DFT results

Sm3InC (Pm-3m); r2SCAN meta-GGA; energy of formation: -0.56 eV/atom
MgMo3S4 (P-1); r2SCAN+rVV10; energy of formation: -1.00 eV/atom